DFT results

Zr3In2Zn (space group P4/mmm) | LDA | calculated Eg: 0.00 eV
Hf2ZrGa3Al6 (space group Fmmm), under 6 GPa | HISS+SOC | calculated Eg: 0.00 eV
W2CuPd3 (space group Pmm2), in the unit cell of W2PtPd3 | LDA | electronic density of states near the Fermi level (within about 0.2 eV): 0.589 states/eV per atom
SnV3C2Ge2 (space group Pmm2) | r2SCAN | electronic density of states near the Fermi level (within about 0.2 eV): 0.588 states/eV per atom | spin polarization P close to the Fermi level: 45.38 % | highest spin moment of any atom: 1.401 Bohr magnetons